Computed values

(001) SrPtIn2 surface (Cmcm), 15.7-Å-thick slab by PBEsol → E_surf 1.0 J m⁻²
AuBr (P4_2/ncm), 2D sheet, 3-layer by LDA (remark: doubtful) → harmonic mean of the directional hole effective masses 0.678 m₀
Al7P2As5 (R3m), substitutional S impurity at the As site (site 4 of 5), substitution level 1/15 by r2SCAN → energy of substitution 0.5 eV
(010) In2Al2BAs5 surface (Cm), 7.9-Å-thick slab by PBEsol+D3(BJ) → valence band maximum below the vacuum level 5.2 eV